First-principles data

* trigonal NaSc6N2 (space group P-3m1): r²SCAN formation energy from the elements -0.92 eV/atom
* KNa2Mg2F7 (space group I4/mmm): r2SCAN+rVV10 formation energy from the elements -3.44 eV/atom
* LiPt4Te4 (space group P-3m1): r2SCAN+D4 formation energy from the elements -0.44 eV/atom
* orthorhombic InPO4 (space group Imma): r²SCAN formation energy from the elements -2.21 eV/atom